Calculated properties

Ga4Se3S (P3m1), Ge substituting for Ga (site 3 of 4), under -2.4% of biaxial strain in the (0001) plane, 1 in 16 by hybrid DFT (HSE06) -> computed largest gap near EF 1.032 eV, computed HOMO-LUMO gap 0.000 eV
ordered Hf0.5Zr0.5Se2, neutral hafnium-on-zirconium antisite defect in a sheet, supercell size: 36 atoms by hybrid DFT (HSE06) -> computed largest gap near EF 1.080 eV, computed HOMO-LUMO gap 1.080 eV
ordered In0.5Al0.5Sb (P-4m2), neutral native aluminum interstitial, 32-atom supercell, referenced to the pure elements by MACE-MPA-0 (machine-learned potential) -> formation energy 1.46 eV
YZnAsO (P4/nmm), neutral yttrium-on-zinc antisite defect, 32-atom supercell, referenced to the pure elements by MACE-MPA-0 (machine-learned potential) -> formation energy -0.56 eV